Compound & Space group & Method & Average distance from the Ag site to its 7 nearest neighbors [Å] \\
\hline
ordered AgTa₀.₅Nb₀.₅O₃ & C2, #5 & r²SCAN & 2.885 \\